Calculations on vacancy-mediated migration of iridium in NiSi2 (nickel disilicide) [Fm-3m, cubic] (starting from Ir on Si's site and a vacancy of Si, whose lowest pair has Ir moved to Ni's site) with optB86b-vdW on r²SCAN geometries (remark: the same calculation in r2SCAN missed its lab check; may not be converged with the cell's size; an upper bound) yield an activation energy of diffusion at a fixed vacancy concentration of 1.40 eV.
Calculations on a C atom (in C2H6InO; bonded to 3 H and In) of the adsorbed product of the step O-InMe2* + H2O2 → O-InMe(OMe)* + H2O (earlier: InMe3 binds at O-H and loses Me as CH4) on hydroxylated bixbyite In2O3(111) substrate with 3.4 × 10¹⁴ bridging OH groups/cm² (coverage 0.56 per nm²) with PBEsol ΔSCF on r²SCAN+rVV10 geometries (remark: not checked against measurements; the product may have lower forms) yield a C 1s core-level shift relative to C bonded to 3 H and In in gas-phase InMe3 of -0.65 eV.
With HSE06-D3(BJ)//r²SCAN+rVV10, we obtain for the reaction Hf(C2H5)2* + 2 F* → Hf vacancy + HfF2(C2H5)2(g) at a top Hf atom (originally bonded to 6 F) on amorphous HfOF2 (1.39 nm² cell) (remark: not checked against measurements; one site of one small amorphous model) an etch product desorption energy of 2.77 eV.
With r2SCAN, we obtain for Sb at the Σ13 (431)[-111] symmetric tilt grain boundary in bcc Mo (one solute atom per 1.01 nm²) (remark: not checked against measurements) a FS segregation energy with the solute staying at the site exposed by cleavage, substitutional site in bulk Mo as zero (negative = bound) of -2.71 eV.
With DD-r²SCAN, we obtain for a germanium dopant on an aluminum site next to a lanthanum dopant on an aluminum site in sapphire (aluminum(III) oxide) (in its lowest form at each charge) (remark: not checked against measurements) a lowest principal elastic dipole moment at charge -1 and EF = Ev (positive sign: defect expands the lattice) of 23.9 eV, a median eigenvalue of Pij for q = -1 and EF = Ev (positive = lattice expansion) of 61.0 eV and a highest principal component of the elastic dipole tensor, P_max (charge state -1, Fermi level at the valence band maximum, positive for expansion of the host) of 66.4 eV.
Calculations on the F primary knock-on atom (PKA) in AlF3 (aluminium trifluoride) (α-AlF3 structure, bonded to 2 Al, 176-atom cell at 0 K, kicked along [-0.58 -0.37 0.94 1], 82° from pointing at a bonded neighbour, on a line that passes 0.9 Å from the F atom 2.8 Å ahead, one trajectory after a recoil of 18.8 eV) with HSE06 on r²SCAN geometries (remark: not checked against measurements) yield a highest potential energy of any trajectory frame, referenced to the ideal crystal of 13.08 eV.
Calculations on the reaction HCl(g) → HCl(surface, split or whole) on initially bare tetragonal SrTiO3(001), SrO-ended, after adsorbing 14.9 HCl per nm² (1.21 nm² cell) with rev-vdW-DF2//r²SCAN+rVV10 (remark: not checked against measurements; a lower structure may exist; a rebuilt layer, which a real surface needn't reach) yield a ΔEr averaged over coverage from 0 to this value of -1.37 eV and a mean energy change of the reaction on going from 9.9 nm⁻² to this coverage of -0.90 eV.
With r²SCAN + harmonic transition-state theory, we obtain for a near-interface O vacancy in HfO2/SiO2/strained Si0.75Ge0.25(001) (in-plane lattice constant of Si) (2.6 Å into the amorphous SiO2 from interface 1, the upper (001) face of Si0.75Ge0.25 against SiO2, total charge 0, reaction: among the atoms of Si-Si + HF, a step that breaks F-H and forms Hf-O, O-Hf, Si-H and Si-F) (remark: one path at one site in one model; a more direct path may be much lower; the reactants have a lower arrangement; only H's modes are counted; no tunnelling; not checked against measurements) a factor by which the forward reaction is faster with hydrogen than with deuterium at 125 °C of 3.7 and a factor by which the forward reaction is faster with hydrogen than with deuterium at 400 °C of 2.3.
Calculations on SiH2Cl2* dissociation to SiHCl2* and H* on the Co/Si-terminated CoSi(100) surface with 13.7 preadsorbed Si atoms per nm² (1.17 nm² cell) with RPBE//rev-vdW-DF2 yield a reverse activation barrier from the separately adsorbed products of 1.81 eV and an ETS − E(gas-phase reactant) of 0.81 eV.
Calculations on Al(CH3)2 adsorbed on the Al/Ni-terminated (110) surface of NiAl precovered with 2.4 dmap per nm² (1.64 nm² cell, dmap: 1-dimethylamino-2-propoxide) with optB88-vdW//rev-vdW-DF2 (remark: the same calculation in rev-vdW-DF2 missed its lab check on clean surfaces; the layer rearranges into a higher form than its reference, and a lower one may exist; the layer has a lower arrangement that the search missed) yield a formation energy referenced to solid Al and gas-phase CH4 and H2 of 0.14 eV.
Calculations on gaseous AsH2Br (name: bromoarsine) with binary-encounter-Bethe (BEB) theory on Hartree-Fock orbitals with an ωB97M-V threshold (remark: this method missed its lab check) yield a maximum total EI cross section of 8.80 Å².
With HSE06 on r²SCAN geometries, we obtain for an O atom (bonded to 3 In; 2.91 Å from the defect) at an O vacancy holding one H (charge -1; as H on metal; the missing O was bonded to 3 In and 1 Zn; nearest metals In at 1.8 Å, In at 2.3 Å, Zn at 2.7 Å, In at 3.7 Å and In at 3.8 Å) in amorphous oxide of In and Zn in the atomic ratio 2:1 (remark: such values missed their lab check; a learned potential made the glass; it may ionize in a larger cell; metals trap two of the electrons, and in HSE06 such forms are almost never as stable as charge +1) a NQCC C_Q for ¹⁷O of 4.65 MHz.
Calculations on monoclinic (P21/c) Hf0.5Zr0.5O2 where Gd and Si occupy 6.25% and 3.12% of the cation sites and compensating vacancies occupy 1.56% of the O sites (stress-free, one quasi-random Zr15Hf14Gd2SiO63 cell) with HSE06 yield a ⟨ε^S⟩, static relative permittivity of 17.9, a lowest eigenvalue of the clamped static dielectric tensor of 15.5, an intermediate principal static dielectric constant at constant strain of 18.3 and a largest principal static εr at constant strain of 20.1.
With RPBE, we obtain for a single titanium atom on the TiN(111) surface capped by a full NH monolayer at the lattice sites of the next nitrogen layer (including any reaction with the surface) (remark: the same calculation in r2SCAN+rVV10 missed its lab check; it reacts with the surface, and a lower structure may well be missing; an idealized termination) an Eb = E_slab + E_atom − E_slab+atom of 5.72 eV.
With r²SCAN+rVV10, we obtain for the reaction Ge-H* + ZrCl4 → Ge-ZrCl3* + HCl (ligand exchange on a hydrogen-ended surface) on Ge(100)-(2×1), with one H on each dimer atom (1.28 nm² cell) a TS distance between the H and Cl atoms that become bonded of 1.40 angstrom, a TS distance between the Zr and Ge atoms that become bonded of 2.81 angstrom, a TS bond length of the Ge–H bond that is cleaved of 2.12 angstrom, a TS bond length of the Zr–Cl bond that is cleaved of 2.75 angstrom and a lower-bound estimate of the transition structure's imaginary frequency of 194 cm-1.
Calculations on the recoil ejection of WH from the surface of initially clean W(110) with 14.2 H atoms added per nm² (kick along the outward normal to the group WH as a whole with ligands that it shared with its neighbours, which has 10 W-W, 2 W-H and 2 H-W bonds to the surface and whose W lies 1.10 Å below the highest atom, 0.85 nm² cell at 0 K) with r2SCAN yield a mean partial charge from Bader analysis on the hydrogen attached to it before momentum transfer of -0.41 e and a mean partial charge from Bader analysis on the tungsten attached to it before momentum transfer of 0.24 e.